compound & space group & theory & result \\
\hline
LaBr$_2$Cl & P2$_1$/m & r2SCAN+rVV10 shifted to the HSE06 gap & refractive index at long wavelengths 1.98; electronic permittivity 3.93; refractive index at 589 nm 2.03; birefringence at long wavelengths 0.057; birefringence at 589 nm 0.063; Abbe number 30 \\
Al$_2$CuPt$_4$Mg & R$\bar{3}$m & r²SCAN & mean Bader charge (Mg) 1.64 e; mean Bader charge (Pt) -1.57 e; mean Bader charge (Cu) 0.35 e; mean Bader charge (Al) 2.14 e \\
La8Co3Ru & Cm & r²SCAN & net magnetic moment 0.00 μB per atom \\
Ni$_8$MnZr$_3$ & R3m & r²SCAN & net magnetic moment 0.42 μB per atom \\
IrLa$_3$O$_7$ & Cmcm & r²SCAN & distance to the next valence band of its spin 0.00 eV \\
Al$_2$Te$_3$ & Cc & r2SCAN+rVV10 & distance to the next valence band 0.13 eV \\
Sn$_{12}$SrNa$_{10}$ & I$\bar{4}$3m & r²SCAN & bulk modulus 23 GPa \\
Ca$_{10}$Sr$_2$Ba & Fmmm & r²SCAN & states at the Fermi level 0.95 per eV per atom \\
InAu$_3$Pd$_{12}$ & P4/mmm & r²SCAN & mean Bader basin volume (Pd) 15.4 Å³; mean Bader basin volume (Au) 17.2 Å³; mean Bader basin volume (In) 14.2 Å³ \\
Co$_3$ZrSi$_2$ & P6/mmm & r²SCAN & reflectance (450 nm) 49 %; reflectance (550 nm) 51 %; reflectance (633 nm) 51 %; reflectance (650 nm) 50 % \\
LaNa$_2$Cs$_3$F$_9$ & P$\bar{3}$m1 & HSE & theoretical band gap 0.00 eV \\
AuRb$_6$Br$_5$ & C2/m & r2SCAN+rVV10 & mean Bader charge (Rb) 0.83 e; mean Bader charge (Au) -0.79 e; mean Bader charge (Br) -0.84 e \\
Rh$_2$Ni$_5$Cr$_2$ & C2/m & r²SCAN & mean Bader basin volume (Cr) 9.7 Å³; mean Bader basin volume (Ni) 11.2 Å³; mean Bader basin volume (Rh) 15.2 Å³ \\
IrRh$_2$Mg$_3$Y$_3$ & P$\bar{6}$2m & r²SCAN & mean Bader charge (Y) 1.59 e; mean Bader charge (Mg) 1.43 e; mean Bader charge (Rh) -2.70 e; mean Bader charge (Ir) -3.66 e \\
C$_{10}$H$_{13}$NO$_3$ & P$\bar{1}$ & HSE & theoretical band gap 3.28 eV \\
Cr$_2$VC$_2$ & Cmcm & r²SCAN & mean Bader basin volume (V) 8.2 Å³; mean Bader basin volume (Cr) 9.3 Å³; mean Bader basin volume (C) 10.6 Å³ \\